DFT results

Compound	Space group	Case	Functional	Result	experimental value
Ba4TeS3	Pm-3m, cubic	-	PBEsol	volumetric mass density 4.647 g/cc; avg. NN distance rNN 3.256 angstrom; cell length a 6.513 angstrom; mean interatomic distance between sulfur and its 6 nearest neighbouring atoms 3.256 angstrom; mean interatomic distance between tellurium and its 6 nearest neighbouring atoms 3.256 angstrom	-
rock-salt BaTe	Fm-3m	-2% biaxial strain in the (110) plane	PBEsol	volumetric mass density 5.376 g/cc; avg. NN distance rNN 3.405 angstrom; minimum distance from Te to its nearest neighbors 3.405 angstrom; longest Te bond length in the first coordination shell 3.467 angstrom; out-of-plane strain normal to (110) 1.562 %	unstrained BaTe (Fm-3m): density 5.13 g/cm³ (298 K)